{"formula": "Y3PdAg2", "sg": "P4/mmm", "case": "at 1.5 GPa", "xc": "HSE06 hybrid DFT", "mean density of states in a window of roughly ±0.2 eV centred on E_F [states/eV per atom]": 0.637}
{"formula": "MnSeF", "sg": "P3m1", "xc": "PBEsol+DMFT", "maximum long-time d-shell magnetic moment in the paramagnetic phase [μ_B]": 4.514, "largest instantaneous d-shell magnetic moment [μ_B]": 4.578}
{"formula": "CdCs2GeCl6", "sg": "No. 225", "xc": "WC", "orientationally averaged effective hole mass (harmonic average) [m_e]": 0.590}
{"formula": "Pt4TaHf", "sg": "No. 47", "xc": "r2SCAN meta-GGA", "lowest zone-center optical phonon frequency (negative if imaginary) [cm-1]": 72.24}